crystal; space group; method; remark; ΔHf [eV/atom]
Al5N3As2; I-4m2; LAK; doubtful: it includes the strain energy of another functional's geometry; -0.82